Computed values

With rev-vdW-DF2, we obtain for MoH2Cp adsorbed on Mo/Si-terminated tetragonal MoSi2(110) a nearest-neighbour Mo_ads–Si_surf distance of 2.40 Å, a shortest Mo(adsorbate)–Mo(surface) bond length of 2.64 Å, a nearest-neighbour C_ads–Mo_surf distance of 2.65 Å, a nearest-neighbour H_ads–Mo_surf distance of 1.89 Å, a longest intra-adsorbate Mo-C bond length of 2.37 Å and a maximum C-C bond length within the adsorbate of 1.44 Å.